HSE06 run on NaLi3Se2 (P-4m2) finished: electron effective mass m* = 0.29 m_e
r2SCAN run on CsKSb₂SSe₃ (P1) finished: electron effective mass m* = 0.59 m_e